## BaIrPdIn2 [P4/nmm], (100) surface, 9.3 Å film
HSEsol+SOC results
calculated E$_{gap}$: 0.00 eV